Computed values

Compound; Symmetry; Case; Theory; net magnetic moment μ [μB per atom]; experimental value
CoPt; Pm-3m; on the lattice of CoTi; RPBE; 1.17; unstrained CoPt (L1_0, P4/mmm): saturation moment per atom 0.95 μB (sample only partially ordered, neutron diffraction)
monoclinic VNiF5; C2/c, monoclinic; -; PBE+U; 0.57; -
orthorhombic NiCo2Fe3; Cmmm, orthorhombic; +1.5% biaxial strain in the (010) plane, other dimensions held; DFT-PBE; 2.08; -
NiO; -; two-dimensional (2D) nanosheet, +2.4% uniaxial strain in its plane, at right angles to a shortest lattice vector; WC; 0.54; -
tetragonal FeBiO3; P4mm, tetragonal; -0.8% biaxial strain in the (001) plane; LDA+U; 0.00; FeBiO3 (perovskite): saturation moment per atom 0.01 μB (in a saturating field, 5 K, weak ferromagnetism of canted antiferromagnet, epitaxial film, SQUID magnetometry)
VNi3Te8; -; sheet, +1.5% biaxial strain in its plane; DFT-PBEsol; 0.11; -
orthorhombic ZnCoSiO4; Imma, orthorhombic; +1% biaxial strain in the (100) plane; DFT-PBEsol; 0.00; -
orthorhombic NiPdMnFe; Pmmm, orthorhombic; -1% uniaxial strain along [010]; DFT-PBE; 1.85; -
CsCl-type CoSi; Pm-3m, cubic; -; DFT-PBEsol; 0.21; -
cubic Cd2CoTeO6; Fm-3m, cubic; on the lattice of CoPb2TeO6; DFT-PBEsol; 0.32; -
SnVSe4; -; two-dimensional (2D) nanosheet, +1% uniaxial strain along a shortest lattice vector; DFT-PBEsol; 0.12; -
orthorhombic NiFeB; Fmmm, orthorhombic; -3% biaxial strain in the (010) plane; WC; 0.56; -
tetragonal NiNa2Cl4; I41/amd, tetragonal; -; DFT-PBEsol; 0.29; -
monoclinic FeCo; P21/m, monoclinic; -; TPSS; 2.21; FeCo (phase not stated): saturation moment per atom 2.4 μB (293 K)
trigonal VZrHf2S8; P-3m1, trigonal; -; PBE+D3(BJ); 0.08; -
cubic Ni2CaSe4; Fd-3m, cubic; -; DFT-r2SCAN; 0.29; -
cubic Ni3Mn; Pm-3m, cubic; -; optB88-vdW; 1.18; saturation moment per atom 1.015 μB (ordered, annealed 3 weeks at 470 C, extrapolated to infinite field and 0 K, specific magnetization)
L11 CuNi; R-3m; -; rVV10; 0.00; -
Fe2PdPt3Ni2; Pmmm; -; optB88-vdW; 1.13; -
AuFeOS; R3m; +2.4% biaxial strain in the (0001) plane, other dimensions held; rev-vdW-DF2; 0.50; -
CuF2; -; two-dimensional (2D) nanosheet, on the lattice of AgF2; DFT-HSE06; 0.33; -
C14 Laves phase TiFe2; P63/mmc; -4.5% biaxial strain in the (0001) plane, other dimensions held; AM05; 0.23; -
Ag3CdNiSe4; P-43m; +1% uniaxial strain along [001]; DFT (LDA); 0.04; -
rhombohedral Ni2PtCo; R-3m, rhombohedral; -; DFT-r2SCAN; 0.91; -